{"compound": "Sc2(SeO3)3", "space_group": "P63/m", "method": "r²SCAN+rVV10", "shear modulus of elasticity [GPa]": 15, "Young's modulus [GPa]": 38}
{"compound": "Si", "space_group": "C2/m", "method": "DFT (r2SCAN)", "shear modulus of elasticity [GPa]": 62, "Young's modulus [GPa]": 150, "experiment": "Si (Fd-3m): shear modulus = 65.97 GPa (298 K, quasi-isotropic); Si (phase not stated): Young's modulus = 165 GPa (melt-infiltrated phase in composite matrix, nanoindentation)"}